Computed values

At the DFT-PBEsol level, lead replacing thallium (site 2 of 2) in Tl2CoGeO6 (R3, #146) (1 out of 8) (remark: doubtful: two programs disagree under PBEsol) shows a density of electronic states g(E) within roughly 0.4 eV on either side of the Fermi level of 0.367 states/eV per atom, a degree of spin polarisation around EF of -79.07 % and a net magnetic moment of the simulation cell (spin only) of 13.05 Bohr magnetons.
According to WC, Y2Mg (P4/mmm, #123) has a density of electronic states g(E) within roughly 0.4 eV on either side of the Fermi level of 1.307 states/eV per atom.
According to DFT-r2SCAN, a neutral vacant tungsten site (next to 4 Mo and 4 W) in MoW3 (P4/mmm, #123) (calculated in a cell of 32 atoms) has a density of electronic states g(E) within roughly 0.4 eV on either side of the Fermi level of 0.479 states/eV per atom.
At the EV93 level, Au substituting for Zn in ZnNiGaO4 (Imma) (1 in 4) shows a density of electronic states g(E) within roughly 0.4 eV on either side of the Fermi level of 0.253 states/eV per atom, a degree of spin polarisation around EF of 76.47 %, a net magnetic moment of the simulation cell (spin only) of 2.998 Bohr magnetons and a largest on-site spin moment of 0.869 Bohr magnetons.
According to DFT-r2SCAN, a neutral Rh vacancy (12-fold site) in Rh3PtGa2 (P2/m) (24-atom cell) has a density of electronic states g(E) within roughly 0.4 eV on either side of the Fermi level of 0.689 states/eV per atom.
At the DFT-PBEsol level, Al2CuZr (P4/mmm, #123) shows a density of electronic states g(E) within roughly 0.4 eV on either side of the Fermi level of 0.408 states/eV per atom.
According to v2-sregTM, a neutral vacant iridium site (4-fold site) in Ga4CoIr3Y2 (P-4m2, #115) (calculated in a cell of 30 atoms) has a density of electronic states g(E) within roughly 0.4 eV on either side of the Fermi level of 0.577 states/eV per atom.
According to DFT-PBEsol, antimony replacing tin in SnLa4Se3 (I4/mmm, #139) (1 out of 4) has a density of electronic states g(E) within roughly 0.4 eV on either side of the Fermi level of 0.514 states/eV per atom.